Simulation summary

a Si vacancy near the interface of HfO2/SiO2 on Si0.75Ge0.25(001) strained to Si, 7.3 Å into the Si0.75Ge0.25 from interface 1, the upper (001) face of Si0.75Ge0.25 against SiO2, at a site bonded to 2 Ge + 2 Si; DFT-r2SCAN (remark: one site in one model; shallow levels aren't counted); stable charge with the Fermi level at the VBM of Si0.75Ge0.25 0.00 e; stable charge with the Fermi level at the CBM of Si0.75Ge0.25 -2 e
Au on Si's site near the interface of pseudomorphic Si0.75Ge0.25 on Si(001), 2.0 Å into the Si from interface 1, at a site bonded to 4 Si; DFT-HSE06 (remark: one site in one model; shallow levels aren't counted); stable charge with the Fermi level at the VBM of Si0.75Ge0.25 1 e; stable charge with the Fermi level at the CBM of Si0.75Ge0.25 -2 e